Calculated properties

SnGe2SiO8 in Pm (-1.5% uniaxial strain along [010]) was studied in rSCAN, where its effective mass of electrons equals 0.29 mₑ.
Within DFT (PBE), ordered Ga0.75Al0.25As in Cm, No. 8 is found to have an effective mass of electrons of 0.05 mₑ.
YSc2InN4 in I-4m2, No. 119 was studied in DFT (PBEsol), where its effective mass of electrons equals 0.28 mₑ.
CuGaS2 in P63/mmc, No. 194 was studied in DFT (PBEsol), where its effective mass of electrons equals 0.29 mₑ. As measured, CuGaS2 (I-42d) has an electron mass of 0.13 m_e (phase-shift-difference).